## Al(CH3)2Cl* dissociation to Al(CH3)Cl* and CH3* on the Al-terminated Al3Ti(110) surface at a precoverage of 15.0 F nm⁻², 1.4 nm² cell
harmonic transition-state theory on optB88-vdW//rev-vdW-DF2 results
remark: the same calculation in rev-vdW-DF2 missed its lab check on clean surfaces' barriers; the surface itself rearranges; the layer rearranges into a higher form than its reference, and a lower one may exist; the layer has a lower arrangement that the search missed; the barrier may be too high, as the path starts above the reactants' lowest state; may include a further rebuilding of the surface; may be too fast, as any rise to the separated fragments isn't counted
log10 of the forward rate coefficient in s⁻¹ at 200 °C: -3.2
log10 of the forward rate coefficient in s⁻¹ at 300 °C: -0.5
log10 of the forward rate coefficient in s⁻¹ at 400 °C: 1.4

## reaction Rh(MeCp)(chd)* → Rh(cyclo[CH2CHCHCHCHCH])(MeCp)* + H* on Rh(100), chd: 1,3-cyclohexadiene
harmonic transition-state theory on rev-vdW-DF2 results
remark: this method missed its lab check on barriers; an adsorbed state has a lower form, perhaps behind a barrier; a lower path, on which other bonds change too, may exist
log10 of the forward rate coefficient in s⁻¹ at 200 °C: 5.0
log10 of the forward rate coefficient in s⁻¹ at 300 °C: 6.3
log10 of the forward rate coefficient in s⁻¹ at 400 °C: 7.2

## Ir(chd)(ads) + O(ads) → Ir(cyclo[CH2CHCHCHCHCH])(ads) + OH(ads) on Ir(100), chd: 1,3-cyclohexadiene
harmonic transition-state theory on optB88-vdW//rev-vdW-DF2 results
remark: the same calculation in rev-vdW-DF2 missed its lab check on barriers
200 °C forward rate constant per site at unit coverages, log10(k/s⁻¹): 5.0
300 °C forward rate constant per site at unit coverages, log10(k/s⁻¹): 6.3
400 °C forward rate constant per site at unit coverages, log10(k/s⁻¹): 7.3
log10 of the reverse rate constant in s⁻¹ at 300 °C, per site at unit coverages: 3.4

## decomposition of RuCl2(CO)3* to RuCl(CO)3* + Cl* over aluminum-terminated RuAl(100) with preadsorbed hydrogen (13.0 atoms/nm²), 1.07 nm² cell
harmonic transition-state theory on r2SCAN+rVV10//rev-vdW-DF2 results
remark: the same calculation in rev-vdW-DF2 missed its lab check on clean surfaces' barriers; the layer rearranges into a higher form than its reference, and a lower one may exist; it may split as it lands; may be too fast, as any rise to the separated fragments isn't counted
log10 of the forward rate coefficient in s⁻¹ at 200 °C: 7.8
log10 of the forward rate coefficient in s⁻¹ at 300 °C: 8.7
log10 of the forward rate coefficient in s⁻¹ at 400 °C: 9.2

## the reaction Ta(CH3O)5(NH2)* → Ta(CH3O)5(NH)* + H* on N-terminated ε-TaN(10-11)
harmonic transition-state theory on optB88-vdW//rev-vdW-DF2 results
remark: the same calculation in rev-vdW-DF2 missed its lab check on barriers
log10 of the forward rate coefficient in s⁻¹ at 200 °C: 1.1
log10 of the forward rate coefficient in s⁻¹ at 300 °C: 3.2
log10 of the forward rate coefficient in s⁻¹ at 400 °C: 4.6
log10 of the reverse rate constant in s⁻¹ at 300 °C, per site at unit coverages: -14.4

## SiH2Cl2* → SiH2Cl* + Cl* on Si-terminated C54-TiSi2(111) with 5.9 I/nm² preadsorbed, 1.36 nm² cell
harmonic transition-state theory on rev-vdW-DF2 results
remark: this method missed its lab check on clean surfaces' barriers; the surface itself rearranges; the layer rearranges into a lower form than its reference; the layer has a lower arrangement that the search missed; counts from the reactant's rearranged layer; the saddle is mainly another motion than the bond's breaking
log10 of the forward rate coefficient in s⁻¹ at 200 °C: -1.9
log10 of the forward rate coefficient in s⁻¹ at 300 °C: 0.3
log10 of the forward rate coefficient in s⁻¹ at 400 °C: 1.9

## surface reaction AlI3(ads) → AlI2(ads) + I(ads) on Al/Co-terminated CoAl(110) initially covered with PF3 at 3.3 per nm², 0.91 nm² cell
harmonic transition-state theory on optB88-vdW//rev-vdW-DF2 results
remark: the same calculation in rev-vdW-DF2 missed its lab check on clean surfaces' barriers; an adsorbed state may be short-lived; the layer rearranges into a higher form than its reference, and a lower one may exist; may be too fast, as any rise to the separated fragments isn't counted
log10 of the forward rate coefficient in s⁻¹ at 200 °C: 8.6
log10 of the forward rate coefficient in s⁻¹ at 300 °C: 9.3
log10 of the forward rate coefficient in s⁻¹ at 400 °C: 9.7

## WBr5* → WBr4* + Br* on H-precovered, Si-terminated tetragonal WSi2(112) (7.2 H/nm²), 1.24 nm² cell
harmonic transition-state theory on rev-vdW-DF2 results
remark: this method missed its lab check on clean surfaces' barriers; the layer rearranges into a higher form than its reference, and a lower one may exist; may be too fast, as any rise to the separated fragments isn't counted
log10 of the forward rate coefficient in s⁻¹ at 200 °C: 12.6
log10 of the forward rate coefficient in s⁻¹ at 300 °C: 12.6
log10 of the forward rate coefficient in s⁻¹ at 400 °C: 12.5

## reaction AlH3(N(CH3)3)* → AlH2(N(CH3)3)* + H* on Al-terminated Al3Ta(110) precovered with 7.2 Cl per nm², 1.4 nm² cell
harmonic transition-state theory on rev-vdW-DF2 results
remark: this method missed its lab check on clean surfaces' barriers; the surface itself rearranges; an adsorbed state may be short-lived; the layer has a lower arrangement that the search missed; may include a further rebuilding of the surface; may be too fast, as any rise to the separated fragments isn't counted
log10 of the forward rate coefficient in s⁻¹ at 200 °C: 12.0
log10 of the forward rate coefficient in s⁻¹ at 300 °C: 12.1
log10 of the forward rate coefficient in s⁻¹ at 400 °C: 12.2

## surface reaction Al(N(CH3)2)F(ads) → AlF(ads) + N(CH3)2(ads) on aluminum-terminated NiAl(100)
harmonic transition-state theory on RPBE//rev-vdW-DF2 results
log10 of the forward rate coefficient in s⁻¹ at 200 °C: 5.6
log10 of the forward rate coefficient in s⁻¹ at 300 °C: 7.0
log10 of the forward rate coefficient in s⁻¹ at 400 °C: 8.0
log10 of the reverse rate constant in s⁻¹ at 300 °C, per site at unit coverages: 4.4

## surface reaction Hf(NH3)Cl_ads → HfCl_ads + NH3_ads at the Hf/N-terminated (100) surface of HfN
harmonic transition-state theory on RPBE//rev-vdW-DF2 results
remark: the saddle is mainly another motion than the bond's breaking
log10 of the forward rate coefficient in s⁻¹ at 200 °C: 7.5
log10 of the forward rate coefficient in s⁻¹ at 300 °C: 8.4
log10 of the forward rate coefficient in s⁻¹ at 400 °C: 9.0
log10 of the reverse rate constant in s⁻¹ at 300 °C, per site at unit coverages: 11.1

## the reaction SiH3Cl* → SiH2Cl* + H* on Ni/Si-terminated NiSi(111) precovered with 6.9 Cl per nm², 1.16 nm² cell
harmonic transition-state theory on r2SCAN+rVV10//rev-vdW-DF2 results
remark: the same calculation in rev-vdW-DF2 missed its lab check on clean surfaces' barriers
log10 of the forward rate coefficient in s⁻¹ at 200 °C: 6.2
log10 of the forward rate coefficient in s⁻¹ at 300 °C: 7.1
log10 of the forward rate coefficient in s⁻¹ at 400 °C: 7.7

## reaction Ru(CH2CHCHCH2)(PhEt)* → Ru(CH2CHCHCH2)* + PhEt* on Ru(0001) precovered with 7.5 H per nm², 1.59 nm² cell, PhEt: ethylbenzene
harmonic transition-state theory on optB88-vdW//rev-vdW-DF2 results
remark: the same calculation in rev-vdW-DF2 missed its lab check on clean surfaces' barriers; a bond is so stretched that an adsorbate may be little more than its pieces; may be too fast, as any rise to the separated fragments isn't counted
log10 of the forward rate coefficient in s⁻¹ at 200 °C: 12.6
log10 of the forward rate coefficient in s⁻¹ at 300 °C: 12.7
log10 of the forward rate coefficient in s⁻¹ at 400 °C: 12.7

## reaction Al(iPr-amd)(CH3)* → Al(CH3)* + iPr-amd* on Al/Cu-terminated θ-CuAl2(101), iPr-amd: N,N'-diisopropylacetamidinate
harmonic transition-state theory on rev-vdW-DF2 results
remark: this method missed its lab check on barriers; the surface itself rearranges
log10 of the forward rate coefficient in s⁻¹ at 200 °C: -1.7
log10 of the forward rate coefficient in s⁻¹ at 300 °C: 0.7
log10 of the forward rate coefficient in s⁻¹ at 400 °C: 2.4
log10 of the reverse rate constant in s⁻¹ at 300 °C, per site at unit coverages: 2.7

## the reaction SiCl4* → SiCl3* + Cl* on Si-terminated NiSi2(111) precovered with 5.2 Cl per nm², 1.15 nm² cell
harmonic transition-state theory on optB88-vdW//rev-vdW-DF2 results
remark: the same calculation in rev-vdW-DF2 missed its lab check on clean surfaces' barriers
log10 of the forward rate coefficient in s⁻¹ at 200 °C: -1.2
log10 of the forward rate coefficient in s⁻¹ at 300 °C: 1.2
log10 of the forward rate coefficient in s⁻¹ at 400 °C: 2.9
log10 of the reverse rate constant in s⁻¹ at 300 °C, per site at unit coverages: -0.2
log10 of the probability of reaction per impinging gas molecule at 300 °C, provided the layer does not block it: -8.6

## HfSi(210) surface reaction HfI4* → HfI3* + I* (Si-terminated slab, cell edges b < c < a)
harmonic transition-state theory on r2SCAN+rVV10//rev-vdW-DF2 results
remark: the same calculation in rev-vdW-DF2 missed its lab check on barriers
log10 of the forward rate coefficient in s⁻¹ at 200 °C: 10.3
log10 of the forward rate coefficient in s⁻¹ at 300 °C: 10.7
log10 of the forward rate coefficient in s⁻¹ at 400 °C: 10.9
log10 of the reverse rate constant in s⁻¹ at 300 °C, per site at unit coverages: 10.8
log10 of the reactive sticking coefficient at 300 °C: 0.0

## ligand detachment step from AlH(hfac)* to AlH* + hfac* at the Cu(111) surface, hfac: hexafluoroacetylacetonate
harmonic transition-state theory on optB88-vdW//rev-vdW-DF2 results
remark: the same calculation in rev-vdW-DF2 missed its lab check on barriers; a much lower path may exist
log10 of the forward rate coefficient in s⁻¹ at 200 °C: -13.3
log10 of the forward rate coefficient in s⁻¹ at 300 °C: -8.7
log10 of the forward rate coefficient in s⁻¹ at 400 °C: -5.5
log10 of the reverse rate constant in s⁻¹ at 300 °C, per site at unit coverages: 5.7

## reaction Co(iPr-dad)2* → Co(iPr-dad)* + iPr-dad* on Co/Si-terminated CoSi(100) precovered with 5.1 Cl per nm², 1.56 nm² cell, iPr-dad: 1,4-diisopropyl-1,4-diazabutadiene
harmonic transition-state theory on optB88-vdW//rev-vdW-DF2 results
remark: the same calculation in rev-vdW-DF2 missed its lab check on clean surfaces' barriers; the barrier may be far too high, as the path may not begin at the reactant's lowest pose; the surface itself rearranges; the layer rearranges into a higher form than its reference, and a lower one may exist; a lower path may have been missed; DFT didn't follow the whole path; may be too fast, as any rise to the separated fragments isn't counted
log10 of the forward rate coefficient in s⁻¹ at 200 °C: -11.4
log10 of the forward rate coefficient in s⁻¹ at 300 °C: -7.3
log10 of the forward rate coefficient in s⁻¹ at 400 °C: -4.4
log10 of the probability of reaction per impinging gas molecule at 300 °C, provided the layer does not block it: -10.6

## CH3Br* → CH3* + Br* elementary reaction on Si-terminated ZrSi2 ((021) facet, axes c < a < b)
harmonic transition-state theory on optB88-vdW//rev-vdW-DF2 results
remark: the same calculation in rev-vdW-DF2 missed its lab check on barriers
log10 of the forward rate coefficient in s⁻¹ at 200 °C: 6.1
log10 of the forward rate coefficient in s⁻¹ at 300 °C: 7.3
log10 of the forward rate coefficient in s⁻¹ at 400 °C: 8.1
log10 of the reverse rate constant in s⁻¹ at 300 °C, per site at unit coverages: -12.2
log10 of the reactive sticking coefficient at 300 °C: -3.0

## CHOH(ads) → HCO(ads) + H(ads) on Al/Cu-terminated η2-CuAl(001) in the b < c < a axis setting
harmonic transition-state theory on optB88-vdW//rev-vdW-DF2 results
remark: the same calculation in rev-vdW-DF2 missed its lab check on barriers
log10 of the forward rate coefficient in s⁻¹ at 200 °C: 7.8
log10 of the forward rate coefficient in s⁻¹ at 300 °C: 8.7
log10 of the forward rate coefficient in s⁻¹ at 400 °C: 9.3
log10 of the reverse rate constant in s⁻¹ at 300 °C, per site at unit coverages: 1.7

## dissociation of adsorbed HCOOH to adsorbed HCO and OH on the Mo(321) surface with CO preadsorbed at a coverage of 9.0 nm⁻², 1.11 nm² cell
harmonic transition-state theory on rev-vdW-DF2 results
remark: this method missed its lab check on clean surfaces' barriers; the surface itself rearranges; the layer has a lower arrangement that the search missed; the barrier may be too high, as the path starts above the reactants' lowest state; the layer rearranges into a higher form than its reference, and a lower one may exist; the search may have missed a lower arrangement of the layer
log10 of the forward rate coefficient in s⁻¹ at 200 °C: 7.9
log10 of the forward rate coefficient in s⁻¹ at 300 °C: 8.7
log10 of the forward rate coefficient in s⁻¹ at 400 °C: 9.3

## the reaction Ti(N(CH3)2)2Cl2* → Ti(N(CH3)2)Cl2* + N(CH3)2* on Al-terminated γ-TiAl(110) precovered with 6.6 H per nm², 1.37 nm² cell
harmonic transition-state theory on rev-vdW-DF2 results
remark: this method missed its lab check on clean surfaces' barriers; the layer rearranges into a lower form than its reference; counts from the reactant's rearranged layer; may be too fast, as any rise to the separated fragments isn't counted
log10 of the forward rate coefficient in s⁻¹ at 200 °C: 5.3
log10 of the forward rate coefficient in s⁻¹ at 300 °C: 6.8
log10 of the forward rate coefficient in s⁻¹ at 400 °C: 7.8

## SiH3N(CH3)2* dissociation to N(CH3)2* and SiH3* on the Si-terminated Mo3Si(110) surface at a precoverage of 17.7 Mo nm⁻², 1.35 nm² cell
harmonic transition-state theory on RPBE//rev-vdW-DF2 results
remark: it may split as it lands; may be too fast, as any rise to the separated fragments isn't counted; further bonds break past the saddle
log10 of the forward rate coefficient in s⁻¹ at 200 °C: 13.0
log10 of the forward rate coefficient in s⁻¹ at 300 °C: 13.1
log10 of the forward rate coefficient in s⁻¹ at 400 °C: 13.1

## the reaction CN* → C* + N* on Pt(111)
harmonic transition-state theory on r2SCAN+rVV10//rev-vdW-DF2 results
remark: the same calculation in rev-vdW-DF2 missed its lab check on barriers; the saddle has no imaginary mode on a rigid slab; a much lower path may exist
log10 of the forward rate coefficient in s⁻¹ at 200 °C: -3.0
log10 of the forward rate coefficient in s⁻¹ at 300 °C: -0.3
log10 of the forward rate coefficient in s⁻¹ at 400 °C: 1.5
log10 of the reverse rate constant in s⁻¹ at 300 °C, per site at unit coverages: -2.4

## CH2NH(ads) → CH2N(ads) + H(ads) on CoSi2(110) with mixed Co/Si termination
harmonic transition-state theory on RPBE//rev-vdW-DF2 results
log10 of the forward rate coefficient in s⁻¹ at 200 °C: -0.6
log10 of the forward rate coefficient in s⁻¹ at 300 °C: 1.8
log10 of the forward rate coefficient in s⁻¹ at 400 °C: 3.4
log10 of the reverse rate constant in s⁻¹ at 300 °C, per site at unit coverages: 4.2
log10 of the reactive sticking coefficient at 300 °C: -4.5

## the reaction TiCl4* + Si* → TiCl3* + SiCl* on Si/Ti-terminated Ti5Si3(0001)
harmonic transition-state theory on RPBE//rev-vdW-DF2 results
remark: the program warned about an electronic state; only an estimate, as no saddle converged
200 °C forward rate constant per site at unit coverages, log10(k/s⁻¹): 5.5
300 °C forward rate constant per site at unit coverages, log10(k/s⁻¹): 6.8
400 °C forward rate constant per site at unit coverages, log10(k/s⁻¹): 7.7
log10 of the reverse rate constant in s⁻¹ at 300 °C, per site at unit coverages: 0.0

## elementary step Si2H6(ads) + F(ads) → SiH3SiH2(ads) + HF(ads) on Si-terminated TaSi2(10-12) at a precoverage of 15.7 F nm⁻², 1.53 nm² cell
harmonic transition-state theory on rev-vdW-DF2 results
remark: this method missed its lab check on clean surfaces' barriers; the surface itself rearranges; the layer rearranges into a lower form than its reference; it may split as it lands; the layer rearranges into a higher form than its reference, and a lower one may exist; the layer has a lower arrangement that the search missed; the search may have missed a lower arrangement of the layer; may include a further rebuilding of the surface
200 °C forward rate constant per site at unit coverages, log10(k/s⁻¹): -16.7
300 °C forward rate constant per site at unit coverages, log10(k/s⁻¹): -11.5
400 °C forward rate constant per site at unit coverages, log10(k/s⁻¹): -7.8

## the reaction Al(C2H5)2* → Al(C2H5)* + C2H5* on Al-terminated Ni2Al3(10-11)
harmonic transition-state theory on RPBE//rev-vdW-DF2 results
remark: the saddle has no imaginary mode on a rigid slab
log10 of the forward rate coefficient in s⁻¹ at 200 °C: 12.4
log10 of the forward rate coefficient in s⁻¹ at 300 °C: 12.4
log10 of the forward rate coefficient in s⁻¹ at 400 °C: 12.4
log10 of the reverse rate constant in s⁻¹ at 300 °C, per site at unit coverages: 5.1

## the reaction Mo(NH3)(PF3)3* → Mo(PF3)3* + NH3* on Mo/N-terminated β-Mo2N(001)
harmonic transition-state theory on rev-vdW-DF2 results
remark: this method missed its lab check on barriers
log10 of the forward rate coefficient in s⁻¹ at 200 °C: 13.0
log10 of the forward rate coefficient in s⁻¹ at 300 °C: 13.1
log10 of the forward rate coefficient in s⁻¹ at 400 °C: 13.1

## CoO(Me-amd)* → CoO* + Me-amd* over Co(0001), Me-amd: N,N'-dimethylacetamidinate
harmonic transition-state theory on r2SCAN+rVV10//rev-vdW-DF2 results
remark: the same calculation in rev-vdW-DF2 missed its lab check on barriers; the saddle has no imaginary mode on a rigid slab
log10 of the forward rate coefficient in s⁻¹ at 200 °C: 2.9
log10 of the forward rate coefficient in s⁻¹ at 300 °C: 4.5
log10 of the forward rate coefficient in s⁻¹ at 400 °C: 5.7
log10 of the reverse rate constant in s⁻¹ at 300 °C, per site at unit coverages: 6.6

## surface reaction WF6(ads) + H(ads) → WF5(ads) + HF(ads) on W(110)
harmonic transition-state theory on RPBE//rev-vdW-DF2 results
remark: an adsorbed state has a lower form, perhaps behind a barrier; only an estimate, as no saddle converged; further bonds break past the saddle
200 °C forward rate constant per site at unit coverages, log10(k/s⁻¹): 5.7
300 °C forward rate constant per site at unit coverages, log10(k/s⁻¹): 6.9
400 °C forward rate constant per site at unit coverages, log10(k/s⁻¹): 7.8

## reaction Al(CH3CH(CH2)CH3)3Cl* + ZrCl3* → Al(CH3CH(CH2)CH3)2Cl* + Zr(CH3CH(CH2)CH3)Cl3* on Al-terminated D023-ZrAl3(110)
harmonic transition-state theory on r2SCAN+rVV10//rev-vdW-DF2 results
remark: the same calculation in rev-vdW-DF2 missed its lab check on barriers
200 °C forward rate constant per site at unit coverages, log10(k/s⁻¹): 5.5
300 °C forward rate constant per site at unit coverages, log10(k/s⁻¹): 6.6
400 °C forward rate constant per site at unit coverages, log10(k/s⁻¹): 7.4
log10 of the reverse rate constant in s⁻¹ at 300 °C, per site at unit coverages: -2.1